HSE06 gives Ba4 Hf3 O12 Po1 (I4/m) a volume of 15.1 Å³ per atom.